Calculated properties

PBEsol gives Pb2TeO5 in C2/c a calculated lowest direct bandgap of 2.263 eV.

MACE-MPA-0+D3(BJ) (machine-learned potential) predicts that Ba2O6PbTi in Amm2 (under uniaxial strain of -1.5% in the [100] direction) has a cell volume per atom of 14.8 A^3/atom.

revPBE predicts that anatase TiO2 in I41/amd (started as C2/c) (remark: doubtful: it includes the strain energy of another functional's geometry) has a ΔE_f of -2.89 eV/atom. As measured, it has a formation enthalpy of -939.7 kJ/mol (anatase, 298 K).

RPBE gives Ba2AlTaO6 in P4/mmm (+2% biaxial strain in the (001) plane) a calculated lowest direct bandgap of 1.265 eV.

PBEsol gives ordered Sn0.375Ge0.625 in P3m1 a unit-cell edge length a of 4.226 angstrom, a c-axis length of 14.03 angstrom, a mass per unit volume of 5.506 g/cm3, an average nearest-neighbor distance ⟨d_NN⟩ of 2.572 angstrom, a smallest first-neighbour distance of germanium of 2.499 angstrom and a d_max from Ge to its first coordination shell of 2.644 angstrom.

LDA gives MnO3Zr in R3c a cell volume per atom of 11.5 A^3/atom.

rSCAN predicts that a sheet of GeIn2S2Te2 has a density of states N(E) averaged over approximately E_F ± 0.2 eV of 0.215 states/eV per atom.

PBE+U gives AgCrLaO4 in P4/nmm a maximum local spin moment of 2.630 μ_B.

PBE gives BaBiFeO6Pb in F-43m a magnetic moment per atom of 0.30 μB per atom.

r2SCAN predicts that GeSiO4 in P321 (+1% biaxial strain in the (0001) plane) has an electron effective mass m* of 0.58 m₀.

PBEsol predicts that Bi2Na in Fd-3m has a cell volume per atom of 33.2 A^3/atom.

PET-OMat-S (machine-learned potential) gives CoRuSi2 in P4mm (remark: without LO-TO splitting) a maximum zone-center phonon frequency (no LO-TO splitting) of 409 cm⁻¹.